With r2SCAN+rVV10, we obtain for OsPBr [P21/c] an enthalpy of formation of -0.1 eV/atom.

With r²SCAN, we obtain for Er2NiSn6 [Cmmm, orthorhombic] an enthalpy of formation of -0.5 eV/atom.

Calculations on ScSe3 [P21/m, monoclinic] with vdW-DF-cx yield an enthalpy of formation of -1.0 eV/atom.

Calculations on Hf2ON2 [P3m1, trigonal] with HSE yield an enthalpy of formation of -2.2 eV/atom.

Calculations on Lu3InSe6 [R-3, rhombohedral] with r2SCAN+rVV10 yield an enthalpy of formation of -1.7 eV/atom.

With r²SCAN, we obtain for Ba8Pt3P3 [R3, rhombohedral] an enthalpy of formation of -1.0 eV/atom.

Calculations on InAsO4 [Cmcm, orthorhombic] with r2SCAN+rVV10 yield an enthalpy of formation of -1.6 eV/atom. When InAsO4 (phase not stated) is measured, the formation enthalpy is -233.8 kcal/mol (298 K).

With r2SCAN+rVV10, we obtain for Ba2Sr2Mo3O10 [I4/mmm, tetragonal] an enthalpy of formation of -2.8 eV/atom.

With r²SCAN, we obtain for Na4SiO4 [P-421c, tetragonal] an enthalpy of formation of -2.2 eV/atom. When Na4SiO4 (P-1) is measured, the formation enthalpy is -2.4441 eV/atom (298 K, crystalline, from the elements).

With optB88-vdW, we obtain for 2H-SnS2 [P-3m1] an enthalpy of formation of -0.4 eV/atom. Experimentally, it has a formation enthalpy of -153.6 kJ/mol (hexagonal, 298.15 K).

With r²SCAN, we obtain for Sc2Ti2O7 [C2/m, monoclinic] an enthalpy of formation of -3.6 eV/atom.

With r2SCAN+D4, we obtain for alpha-ZrNCl an enthalpy of formation of -2.1 eV/atom.

With r²SCAN, we obtain for Rb2GeTeO6 [P-31c, trigonal] an enthalpy of formation of -1.6 eV/atom.

Calculations on LiZnInO3 [Imm2, orthorhombic] with r²SCAN yield an enthalpy of formation of -1.8 eV/atom.

With HSE, we obtain for MgInBr3 [Pnma, orthorhombic] an enthalpy of formation of -1.3 eV/atom.

Calculations on Pd9B [P-31m, trigonal] with GGA-PBEsol yield an enthalpy of formation of -0.1 eV/atom.

With r²SCAN, we obtain for Ca(OH)2 [P-3m1, trigonal] an enthalpy of formation of -2.0 eV/atom. Experiment gives Ca(OH)2 (P-3m1) a formation enthalpy of -986.59 kJ/mol (298 K).

Calculations on ScGaS3 [Cmc21, orthorhombic] with r2SCAN+rVV10 yield an enthalpy of formation of -1.5 eV/atom.

Calculations on NaW2P3 [P63/mmc, hexagonal] (NSP calculation) with GGA-PBE yield an enthalpy of formation of -0.4 eV/atom.

With r²SCAN, we obtain for Zr4Pt4Ga2SbHTe [P1, triclinic] (NSP calculation) an enthalpy of formation of -0.9 eV/atom.

Calculations on AcGaGe [I-4m2, tetragonal] with r²SCAN yield an enthalpy of formation of -0.8 eV/atom.

Calculations on CsSbO3 [R-3] with r2SCAN+rVV10 yield an enthalpy of formation of -1.8 eV/atom.

Calculations on V3Zn2Ga7 [P4/mmm, tetragonal] with r²SCAN yield an enthalpy of formation of -0.2 eV/atom.

Calculations on GaSbO4 [P2/c, monoclinic] with r²SCAN yield an enthalpy of formation of -1.8 eV/atom.